Simulation summary

| Compound | Space group | Case | Theory | Cell parameter a [Å] | Cell length c [Å] | Mean distance between the dopant and its 6 nearest neighbours [Å] | Atomic volume change ΔΩ/Ω_0 [%] |
|---|---|---|---|---|---|---|---|
| WMoS4 | P-6m2 | point defect In(Mo), 1 in every 4 substituted | r2SCAN+D3(BJ) | 3.241 | 12.22 | 2.537 | 3.359 |